| compound | space group | case | method | workfunction [eV] |
|---|---|---|---|---|
| FeSbSe(010) surface | P21/c, #14 | 9.0 Å thin film | DFT-PBEsol | 4.70 |